Computed values

Q: What does GGA-PBEsol give for YNi2Ge (space group No. 194)?
A: The ΔEf is -0.64 eV per atom.

Q: What does optB86b-vdW give for aluminum substituting for boron (6-fold site) in Ru2B3 (space group No. 194) (on 1 of 24 sublattice sites)?
A: The density of electronic states g(E) within roughly 0.4 eV on either side of the Fermi level is 0.246 states/eV per atom.

Q: What does HSE12 give for the (10-10) facet of Ta2RuFe3 (space group No. 194) (8.2 Å slab)?
A: The calculated energy band gap is 0.00 eV.

Q: What does r2SCAN+SOC give for the (110) surface of Sc4ZrRu5 (space group P4/mmm) (9.0 Å film)?
A: The E_vac − EF is 4.06 eV.